Calculated properties

PBEsol on HSE06 geometries predicts that the complex formed by Zr-site Sc and O-site Cl (ScZr–ClO) in m-ZrO₂ (charge -1, spin 1/2, on the O site with 3 Zr at a mean 2.09 Å, about C1 symmetry, nucleus: Zr with 7 O at 2.05 to 2.30 Å, 5.6 Å from the atom with the most spin) (remark: not checked against measurements) has a quadrupole coupling eQVzz/h of ⁹¹Zr of -25.1 MHz.

DD-PBE0 on HSE06 geometries gives the complex formed by O-site N and Hf-site Al (NO–AlHf) in HfZrO₄ in Pc (polar orthorhombic phase, Hf and Zr in alternate (001) planes, charge -1, spin 1/2, on the O site with 2 Hf and 1 Zr at a mean 2.11 Å, about C1 symmetry, nucleus: Zr with 6 O at 2.01 to 2.34 Å and 1 N at 2.25 Å, 2.25 Å from the atom with the most spin) (remark: this charge is never the stable one) a quadrupole coupling eQVzz/h of ⁹¹Zr of 26.2 MHz and a net spin on the atom (in its Voronoi cell) of -0.004 electrons.